tetragonal La₄Ag₃Zn (space group P4/mmm), indium-on-zinc substitution, 1 in every 4 substituted by DFT-HSE06 -> electronic density of states near the Fermi level (within about 0.4 eV) 0.789 states/eV per atom
monoclinic Y₈FeGa₂ (space group C2/m), (110)-oriented surface, 9.5 Å thick film by r²SCAN+rVV10 -> calculated energy band gap 0.0 eV
Ba₃Al₂GeSi, (100) slab, film thickness ~11 Å, plane indexed on the ordered lattice, Mg replacing the outermost Al atoms by BEEF-vdW -> electronic density of states near the Fermi level (within about 0.2 eV) 0.753 states/eV per atom
Zr3O2, (10-11) film, about 12 Å thick, with Hf for the outermost Zr by DFT-HSE06 (remark: doubtful: this k-mesh is coarse for a metal) -> work function φ 2.9 eV